First-principles data

Crystal & Symmetry & System & Method & Remark & Surface formation energy [J/m^2] & experiment \\
\hline
beta-germanium nitride & P6$_3$/m & (0001) surface, 7.8 Å film & PET-OMAD-S+D3(BJ) (machine-learned potential) & - & 2.41 & - \\
CsFe$_2$As$_2$ & I4/mmm & (101) surface, 7.2 Å film & MACE-MPA-0 (machine-learned potential) & - & 0.54 & - \\
CsCl-type RuSi & Pm-3m & (110) surface, 10.2 Å film & r2SCAN meta-GGA & - & 1.70 & - \\
Pd$_2$GeSi & Pmn2$_1$ & (100) surface, 6.9 Å film & DFT (PBE) & doubtful: it includes the strain energy of another functional's geometry & 1.21 & - \\
GaAl2P2N & Imm2 & (100) surface, 9.0 Å film & DFT-LDA & doubtful: it includes the strain energy of another functional's geometry & 1.05 & - \\
HfSnO4 & P21/c & (010) surface, 7.2 Å film & DFT (PBE) & doubtful: it includes the strain energy of another functional's geometry & 1.22 & - \\
IrAl$_3$ & R-3m & (11-20) surface, 4.3 Å film & DFT (PBEsol) & - & 1.72 & - \\
GeSiO$_4$ & P2$_1$/c & (010) surface, 6.5 Å film & DFT (PBEsol) & - & 1.16 & - \\
CdZnSeTe & R3m & (11-20) surface, 19.7 Å film & revPBE+D3 & doubtful: it includes the strain energy of another functional's geometry & 0.49 & - \\
sphalerite zinc selenide & - & (110) surface, 12.2 Å film & MACE-MPA-0+D3(BJ) (machine-learned potential) & - & 0.56 & surface energy 0.6 J/m² ((110) face, fracture energy, fracture experiments) \\
SrCa$_2$MgPb$_2$ & Pmn2$_1$ & (100) surface, 10.2 Å film & DFT (PBE) & - & 0.55 & - \\
vacancy-ordered double perovskite Cs2SnCl6 & Fm-3m & (111) surface, 11.9 Å film & PET-OMat-S (machine-learned potential) & - & 0.04 & - \\
BaNa$_2$S$_2$ & P-3m1 & (11-20) surface, 9.1 Å film & DFT (PBEsol) & - & 0.54 & - \\
c-boron nitride & - & (110) surface, 5.1 Å film & PW91 & doubtful: it includes the strain energy of another functional's geometry & 2.71 & - \\
monoclinic zirconia & - & (010) surface, 5.2 Å film & DFT (PBE) & - & 2.15 & ZrO2 (monoclinic, P21/c): mean surface energy 3.4 J/m² (surface enthalpy, anhydrous surface, averaged over facets, calorimetry on nanoparticles) \\
Ti$_2$HfCN$_2$ & Imm2 & (010) surface, 8.7 Å film & PET-MAD-S 1.6 (machine-learned potential) & - & 1.61 & - \\